Relaxed structures from a DFT study of the reaction O-H* + ZrCp(NMe2)3 → O-Zr(C5H5)(NMe2)2* + HNMe2 (first ligand exchange) on Si(100)-(2×1), with one OH and one H on each dimer, and every OH on the same side of the row

They can include metastable forms, forms that only their symmetry keeps from distorting, and reference structures, such as a clean host or a free molecule. Many lattices were held, and may come from another functional. Learned potentials proposed many of the starting structures, and made any amorphous part.

A slab (9 C, 40 H, 2 N, 4 O, 56 Si and 1 Zr atoms), relaxed in r2SCAN+rVV10 with the first 32 atoms held:
112
Lattice="10.8715 0 0 0 10.8715 0 0 0 32.5" pbc="T T F"
H 0.806 0.806 6.005
H 6.239 0.804 6
H 1.912 1.912 6.005
H 7.35 1.914 6
H 3.524 3.524 6.005
H 8.957 3.522 6
H 4.63 4.63 6.005
H 10.068 4.632 6
H 0.804 6.239 6
H 6.242 6.242 6.005
H 7.348 7.348 6.005
H 1.914 7.35 6
H 3.522 8.957 6
H 8.959 8.959 6.005
H 4.632 10.068 6
H 10.066 10.066 6.005
Si 0 0 6.928
Si 5.436 0 6.928
Si 2.718 2.718 6.928
Si 8.154 2.718 6.928
Si 0 5.436 6.928
Si 5.436 5.436 6.928
Si 2.718 8.154 6.928
Si 8.154 8.154 6.928
Si 4.077 1.359 8.287
Si 9.513 1.359 8.287
Si 1.359 4.077 8.287
Si 6.795 4.077 8.287
Si 4.077 6.795 8.287
Si 9.513 6.795 8.287
Si 1.359 9.513 8.287
Si 6.795 9.513 8.287
Si 8.133 0.022 9.641
Si 5.457 2.696 9.641
Si 10.848 2.739 9.645
Si 8.181 5.408 9.639
Si 2.695 5.459 9.639
Si 0.022 8.131 9.639
Si 5.413 8.177 9.639
Si 2.733 10.858 9.646
Si 1.348 1.362 10.936
Si 4.071 4.075 10.915
Si 6.8 6.792 10.904
Si 9.515 9.513 10.916
Si 6.8 1.363 11.073
Si 9.512 4.069 11.082
Si 1.356 6.792 11.072
Si 4.077 9.521 11.068
Si 2.714 2.725 12.247
Si 5.457 5.42 12.217
Si 8.164 8.14 12.222
Si 10.867 10.858 12.256
Si 5.446 0.001 12.462
Si 8.163 2.701 12.486
Si 0.005 5.426 12.474
Si 2.719 8.157 12.454
Si 4.018 1.43 13.706
Si 6.73 4.138 13.723
Si 4.159 6.726 13.668
Si 9.45 6.858 13.711
Si 6.879 9.437 13.695
Si 1.3 9.568 13.728
Si 9.574 1.265 13.755
Si 1.422 4.01 13.75
Si 2.237 0.499 14.913
Si 4.908 3.242 14.914
Si 3.226 4.972 14.921
Si 7.647 5.948 14.915
Si 5.93 7.654 14.905
Si 10.376 8.64 14.933
Si 0.51 2.192 14.961
Si 8.636 10.332 14.987
H 2.63 0.158 16.315
H 5.217 2.902 16.333
H 7.998 5.595 16.328
H 10.744 8.234 16.326
O 5.405 8.043 16.443
O 0.091 2.513 16.505
O 2.835 5.475 16.466
O 8.071 10.574 16.514
H 3.387 6.198 16.789
H 5.959 8.69 16.898
H 8.027 3.057 16.977
H 8.453 0.393 17.136
H 6.761 1.899 17.39
H 10.742 10.751 17.49
C 7.596 2.48 17.805
H 1.399 10.038 18.004
H 1.296 5.016 18.1
H 9.501 5.274 18.267
N 8.592 1.598 18.397
Zr 10.571 2.328 18.439
C 0.46 10.469 18.377
H 7.175 3.192 18.533
C 0.667 4.612 18.884
H 10.766 9.674 18.887
C 10.13 4.738 18.967
H 7.186 0.196 19.125
N 0.693 0.743 19.248
C 8.017 0.822 19.485
H 8.772 0.166 19.926
H 2.519 0.025 20.019
C 1.092 3.805 19.964
C 9.687 4.019 20.107
H 2.113 3.512 20.169
H 7.617 1.469 20.283
C 1.538 0.39 20.362
H 8.662 3.92 20.438
C 10.82 3.441 20.723
H 1.704 1.251 21.01
H 1.089 10.459 20.967
H 10.809 2.815 21.605

A slab (9 C, 40 H, 2 N, 4 O, 56 Si and 1 Zr atoms), relaxed in r2SCAN+rVV10 with the first 32 atoms held:
112
Lattice="10.8715 0 0 0 10.8715 0 0 0 32.5" pbc="T T F"
H 0.806 0.806 6.005
H 6.239 0.804 6
H 1.912 1.912 6.005
H 7.35 1.914 6
H 3.524 3.524 6.005
H 8.957 3.522 6
H 4.63 4.63 6.005
H 10.068 4.632 6
H 0.804 6.239 6
H 6.242 6.242 6.005
H 7.348 7.348 6.005
H 1.914 7.35 6
H 3.522 8.957 6
H 8.959 8.959 6.005
H 4.632 10.068 6
H 10.066 10.066 6.005
Si 0 0 6.928
Si 5.436 0 6.928
Si 2.718 2.718 6.928
Si 8.154 2.718 6.928
Si 0 5.436 6.928
Si 5.436 5.436 6.928
Si 2.718 8.154 6.928
Si 8.154 8.154 6.928
Si 4.077 1.359 8.287
Si 9.513 1.359 8.287
Si 1.359 4.077 8.287
Si 6.795 4.077 8.287
Si 4.077 6.795 8.287
Si 9.513 6.795 8.287
Si 1.359 9.513 8.287
Si 6.795 9.513 8.287
Si 8.13 0.026 9.639
Si 5.454 2.697 9.643
Si 10.849 2.738 9.642
Si 8.181 5.409 9.641
Si 2.698 5.457 9.642
Si 0.022 8.129 9.638
Si 5.412 8.176 9.638
Si 2.736 10.857 9.646
Si 1.352 1.364 10.931
Si 4.072 4.073 10.925
Si 6.797 6.791 10.906
Si 9.513 9.514 10.906
Si 6.796 1.365 11.075
Si 9.514 4.068 11.081
Si 1.359 6.791 11.072
Si 4.08 9.518 11.071
Si 5.461 5.416 12.228
Si 8.157 8.151 12.215
Si -0.001 10.856 12.238
Si 2.71 2.724 12.257
Si 5.444 0.001 12.469
Si 8.162 2.703 12.485
Si 0.011 5.422 12.471
Si 2.724 8.153 12.456
Si 9.576 1.256 13.731
Si 4.011 1.427 13.716
Si 6.739 4.137 13.739
Si 4.161 6.719 13.679
Si 9.449 6.863 13.682
Si 6.88 9.443 13.706
Si 1.3 9.571 13.715
Si 1.42 4.007 13.765
Si 2.218 0.5 14.922
Si 4.921 3.224 14.93
Si 3.233 4.96 14.936
Si 7.663 5.962 14.91
Si 5.934 7.654 14.909
Si 10.38 8.631 14.908
Si 0.482 2.191 14.965
Si 8.652 10.333 14.986
H 2.596 0.13 16.324
H 5.245 2.843 16.338
H 8.063 5.658 16.319
H 10.768 8.186 16.281
O 5.41 8.038 16.45
O 0.001 2.502 16.493
O 2.836 5.457 16.481
O 8.111 10.631 16.516
H 3.374 6.188 16.808
H 5.941 8.709 16.896
H 8.128 2.298 17.134
H 8.749 0.091 17.22
H 7.313 3.859 17.24
H 0.559 10.507 17.718
C 7.709 3.031 17.843
H 2.253 3.987 18.166
H 10.222 9.31 18.191
H 6.861 2.534 18.339
Zr 10.394 2.435 18.417
C 10.699 10.252 18.495
N 9.713 0.441 18.648
N 8.703 3.493 18.802
H 2.444 1.409 18.927
C 1.725 3.519 18.987
H 7.805 5.379 19.071
C 1.816 2.163 19.386
H 8.194 10.029 19.373
H 0.379 10.055 19.429
C 8.731 0.075 19.659
C 8.17 4.523 19.658
H 0.457 5.182 19.747
H 7.994 0.873 19.784
C 0.768 4.148 19.817
H 7.318 4.15 20.249
H 8.932 4.884 20.351
C 0.925 1.96 20.471
H 9.201 10.759 20.639
C 0.278 3.186 20.737
H 0.76 1.027 20.995
H 10.397 3.353 21.495

A slab (9 C, 40 H, 2 N, 4 O, 56 Si and 1 Zr atoms), relaxed in r2SCAN+rVV10 with the first 32 atoms held:
112
Lattice="10.8715 0 0 0 10.8715 0 0 0 32.5" pbc="T T F"
H 0.806 0.806 6.005
H 6.239 0.804 6
H 1.912 1.912 6.005
H 7.35 1.914 6
H 3.524 3.524 6.005
H 8.957 3.522 6
H 4.63 4.63 6.005
H 10.068 4.632 6
H 0.804 6.239 6
H 6.242 6.242 6.005
H 7.348 7.348 6.005
H 1.914 7.35 6
H 3.522 8.957 6
H 8.959 8.959 6.005
H 4.632 10.068 6
H 10.066 10.066 6.005
Si 0 0 6.928
Si 5.436 0 6.928
Si 2.718 2.718 6.928
Si 8.154 2.718 6.928
Si 0 5.436 6.928
Si 5.436 5.436 6.928
Si 2.718 8.154 6.928
Si 8.154 8.154 6.928
Si 4.077 1.359 8.287
Si 9.513 1.359 8.287
Si 1.359 4.077 8.287
Si 6.795 4.077 8.287
Si 4.077 6.795 8.287
Si 9.513 6.795 8.287
Si 1.359 9.513 8.287
Si 6.795 9.513 8.287
Si 8.133 0.023 9.641
Si 5.458 2.696 9.642
Si 10.844 2.741 9.642
Si 8.179 5.408 9.64
Si 2.697 5.458 9.64
Si 0.022 8.132 9.64
Si 5.415 8.175 9.639
Si 2.733 10.857 9.644
Si 1.345 1.363 10.927
Si 4.075 4.077 10.917
Si 6.8 6.79 10.911
Si 9.514 9.514 10.917
Si 6.802 1.364 11.076
Si 9.507 4.068 11.084
Si 1.357 6.791 11.071
Si 4.08 9.52 11.064
Si 2.712 2.723 12.235
Si 5.457 5.42 12.23
Si 8.167 8.139 12.226
Si 10.864 10.865 12.251
Si 2.724 8.157 12.449
Si 5.448 -0.001 12.461
Si 8.161 2.704 12.497
Si 0.002 5.425 12.471
Si 4.012 1.427 13.694
Si 1.421 4.006 13.735
Si 6.73 4.139 13.743
Si 4.157 6.731 13.678
Si 9.452 6.855 13.715
Si 6.881 9.437 13.698
Si 1.303 9.572 13.71
Si 9.58 1.269 13.765
Si 2.239 0.491 14.908
Si 4.884 3.243 14.903
Si 3.213 4.971 14.913
Si 7.652 5.953 14.933
Si 5.933 7.657 14.914
Si 10.39 8.641 14.922
Si 0.523 2.196 14.966
Si 8.654 10.319 14.98
H 2.653 0.115 16.295
H 5.125 2.895 16.332
H 8.022 5.619 16.344
H 10.764 8.276 16.324
O 0.117 2.576 16.498
O 2.82 5.426 16.468
O 5.411 8.053 16.45
O 8.113 10.521 16.529
H 7.066 2.01 16.649
H 8.399 3.168 16.67
H 3.352 6.15 16.82
H 5.973 8.688 16.91
H 8.46 0.366 17.116
C 7.687 2.629 17.31
H 7.037 3.383 17.779
H 0.819 5.069 17.768
H 10.425 6.299 17.817
H 1.285 10.76 18.102
N 8.379 1.805 18.299
Zr 10.319 2.544 18.363
C 0.038 5.502 18.403
H 6.728 0.527 18.634
H 2.533 2.152 18.832
N 9.946 4.501 18.816
C 0.99 0.543 18.911
C 7.432 1.165 19.191
H 8.345 5.832 19.154
C 1.644 1.741 19.293
H 0.533 5.979 19.266
C 10.73 0.385 19.736
H 6.831 1.911 19.735
C 8.914 5.041 19.668
H 10.015 10.447 19.672
H 7.949 0.544 19.924
H 8.206 4.259 19.963
C 0.924 2.309 20.376
C 10.685 1.474 20.643
H 9.331 5.486 20.587
H 1.169 3.227 20.892
H 9.93 1.644 21.399

A slab (9 C, 40 H, 2 N, 4 O, 56 Si and 1 Zr atoms), relaxed in r2SCAN+rVV10 with the first 32 atoms held:
112
Lattice="10.8715 0 0 0 10.8715 0 0 0 32.5" pbc="T T F"
H 0.806 0.806 6.006
H 6.239 0.804 6
H 1.912 1.912 6.006
H 7.35 1.914 6
H 3.524 3.524 6.006
H 8.957 3.522 6
H 4.63 4.63 6.006
H 10.068 4.632 6
H 0.804 6.239 6
H 6.242 6.242 6.006
H 7.348 7.348 6.006
H 1.914 7.35 6
H 3.522 8.957 6
H 8.959 8.959 6.006
H 4.632 10.068 6
H 10.066 10.066 6.006
Si 0 0 6.928
Si 5.436 0 6.928
Si 2.718 2.718 6.928
Si 8.154 2.718 6.928
Si 0 5.436 6.928
Si 5.436 5.436 6.928
Si 2.718 8.154 6.928
Si 8.154 8.154 6.928
Si 4.077 1.359 8.287
Si 9.513 1.359 8.287
Si 1.359 4.077 8.287
Si 6.795 4.077 8.287
Si 4.077 6.795 8.287
Si 9.513 6.795 8.287
Si 1.359 9.513 8.287
Si 6.795 9.513 8.287
Si 8.13 0.027 9.64
Si 5.454 2.697 9.643
Si 10.849 2.739 9.643
Si 8.182 5.41 9.641
Si 2.698 5.457 9.642
Si 0.022 8.13 9.639
Si 5.413 8.176 9.639
Si 2.736 10.857 9.646
Si 1.352 1.364 10.932
Si 4.072 4.073 10.925
Si 6.799 6.792 10.907
Si 9.513 9.516 10.909
Si 6.796 1.365 11.076
Si 9.514 4.069 11.082
Si 1.359 6.792 11.072
Si 4.081 9.519 11.071
Si 5.464 5.415 12.226
Si 8.157 8.153 12.218
Si 0 10.857 12.241
Si 2.709 2.725 12.256
Si 5.444 0.002 12.471
Si 8.163 2.703 12.486
Si 0.01 5.424 12.472
Si 2.724 8.155 12.456
Si 9.579 1.259 13.734
Si 4.01 1.428 13.716
Si 6.739 4.137 13.741
Si 4.163 6.721 13.673
Si 9.45 6.865 13.686
Si 6.88 9.446 13.712
Si 1.302 9.573 13.719
Si 1.42 4.01 13.764
Si 2.219 0.504 14.925
Si 4.917 3.226 14.928
Si 3.234 4.966 14.931
Si 7.663 5.963 14.911
Si 5.932 7.653 14.909
Si 10.383 8.633 14.914
Si 0.483 2.197 14.969
Si 8.655 10.335 14.989
H 2.6 0.133 16.326
H 5.233 2.842 16.337
H 8.065 5.66 16.32
H 10.768 8.193 16.289
O 5.4 8.028 16.449
O 0.005 2.522 16.495
O 2.843 5.474 16.474
O 8.117 10.636 16.52
H 3.383 6.209 16.792
H 5.928 8.694 16.905
H 8.117 2.299 17.106
H 8.752 0.109 17.219
H 7.279 3.849 17.175
C 7.679 3.038 17.795
H 0.582 10.58 17.753
H 2.175 4.129 18.183
H 10.255 9.366 18.21
H 6.831 2.537 18.289
Zr 10.365 2.492 18.413
C 10.716 10.316 18.52
N 9.713 0.491 18.659
N 8.652 3.529 18.76
H 2.435 1.563 18.957
C 1.653 3.65 19.002
H 7.73 5.409 18.993
C 1.779 2.299 19.406
H 8.206 10.065 19.382
H 0.384 10.127 19.462
C 8.09 4.561 19.596
C 8.727 0.121 19.665
H 0.326 5.276 19.742
H 7.978 0.91 19.775
C 0.668 4.252 19.819
H 7.228 4.185 20.169
H 8.831 4.935 20.303
C 0.883 2.071 20.482
H 9.191 10.82 20.65
C 0.196 3.278 20.737
H 0.743 1.136 21.008
H 10.301 3.424 21.486

A slab (9 C, 40 H, 2 N, 4 O, 56 Si and 1 Zr atoms), relaxed in r2SCAN+rVV10 with the first 32 atoms held:
112
Lattice="10.8715 0 0 0 10.8715 0 0 0 32.5" pbc="T T F"
H 0.806 0.806 6.006
H 6.239 0.804 6
H 1.912 1.912 6.006
H 7.35 1.914 6
H 3.524 3.524 6.006
H 8.957 3.522 6
H 4.63 4.63 6.006
H 10.068 4.632 6
H 0.804 6.239 6
H 6.242 6.242 6.006
H 7.348 7.348 6.006
H 1.914 7.35 6
H 3.522 8.957 6
H 8.959 8.959 6.006
H 4.632 10.068 6
H 10.066 10.066 6.006
Si 0 0 6.928
Si 5.436 0 6.928
Si 2.718 2.718 6.928
Si 8.154 2.718 6.928
Si 0 5.436 6.928
Si 5.436 5.436 6.928
Si 2.718 8.154 6.928
Si 8.154 8.154 6.928
Si 4.077 1.359 8.287
Si 9.513 1.359 8.287
Si 1.359 4.077 8.287
Si 6.795 4.077 8.287
Si 4.077 6.795 8.287
Si 9.513 6.795 8.287
Si 1.359 9.513 8.287
Si 6.795 9.513 8.287
Si 8.126 0.023 9.645
Si 5.46 2.692 9.643
Si 10.85 2.74 9.637
Si 8.175 5.412 9.64
Si 2.697 5.456 9.641
Si 0.016 8.139 9.644
Si 5.416 8.179 9.638
Si 2.741 10.851 9.643
Si 1.357 1.361 10.915
Si 4.08 4.074 10.917
Si 6.796 6.798 10.913
Si 9.501 9.516 10.928
Si 6.79 1.353 11.087
Si 9.506 4.064 11.07
Si 1.363 6.802 11.065
Si 4.092 9.522 11.074
Si 10.866 0.01 12.235
Si 2.735 2.7 12.235
Si 5.447 5.431 12.228
Si 8.149 8.144 12.248
Si 0.002 5.428 12.44
Si 8.155 2.702 12.482
Si 2.74 8.157 12.451
Si 5.447 10.861 12.503
Si 1.426 4.006 13.68
Si 6.731 4.144 13.715
Si 4.165 6.733 13.703
Si 9.453 6.834 13.699
Si 1.311 9.587 13.678
Si 9.573 1.277 13.753
Si 4.007 1.422 13.751
Si 6.874 9.424 13.763
Si 2.166 0.522 14.92
Si 0.486 2.251 14.934
Si 4.913 3.26 14.916
Si 3.195 4.956 14.901
Si 7.665 5.926 14.931
Si 10.428 8.611 14.871
Si 5.939 7.621 14.988
Si 8.717 10.301 14.969
H 2.43 0.146 16.339
H 5.26 2.967 16.337
H 8.045 5.549 16.33
H 10.85 8.239 16.255
O 2.672 5.344 16.44
H 5.981 0.521 16.464
O 0.067 2.72 16.478
O 5.429 7.882 16.536
H 4.507 10.428 16.494
O 8.383 10.579 16.541
H 0.617 3.427 16.837
H 3.235 5.971 16.908
C 5.209 0.118 17.127
H 5.761 8.655 17.071
H 7.101 1.998 17.399
H 4.653 0.964 17.56
H 8.514 3.021 17.647
H 9.715 8.011 18.031
N 5.785 10.115 18.144
C 7.714 2.477 18.171
H 3.908 9.183 18.384
Zr 7.848 10.477 18.441
H 7.069 3.208 18.683
H 7.256 7.399 18.909
C 9.222 8.446 18.889
C 4.722 9.601 18.995
N 8.268 1.5 19.102
C 7.928 8.12 19.358
H 9.88 2.764 19.576
H 5.092 8.806 19.644
H 10.715 9.939 19.618
H 4.287 10.391 19.627
C 9.75 9.46 19.73
C 9.102 2.164 20.075
C 7.66 8.924 20.492
H 9.601 1.447 20.727
H 8.518 2.853 20.707
C 8.783 9.745 20.723
H 6.754 8.921 21.082
H 8.874 10.473 21.516
